Simulation summary

Within B3LYP-D4/C-PCM, the intermediate species in Zn–Te bond rupture via H₃PO₄ attack on Zn(OH)(H₂O)₂-TeH (a molecular model of ZnTe) in aqueous medium (3 further explicit waters, etchant at 1 mol/L, a path on which the metal first binds the new group; at this point: with the bond whole and a new group other than water on the metal) is found to have an internuclear distance of the scissile Zn–Te bond to the leaving group of 2.573 Å.